{"compound": "Ni-Mn-Cu compound Ni₄Mn₃Cu", "space_group": "No. 42", "method": "PBEsol", "remark": "doubtful: the cell and its end members may not have kept one structure", "mixing enthalpy with respect to Pmmn NiCu and Pmmn NiMn [meV per atom]": -4.902}
{"compound": "Ni-Mn-Cu compound Ni₄MnCu₃", "space_group": "No. 42", "method": "PET-OMat-S (machine-learned potential)", "remark": "doubtful: the cell and its end members may not have kept one structure", "mixing enthalpy with respect to Pmmn NiCu and Pmmn NiMn [meV per atom]": -18.64}